Computed values

r2SCAN-L run on Ta2MoPd (P4/mmm), (110) slab, 11.4 Å thick layer (remark: doubtful: it includes the strain energy of another functional's geometry) finished: surface energy per unit area = 2.19 J/m^2
r2SCAN+SOC run on RbSbS2 (P-1), (001) slab, 11.5 Å thick layer (remark: doubtful: it includes the strain energy of another functional's geometry) finished: surface energy per unit area = 0.15 J/m^2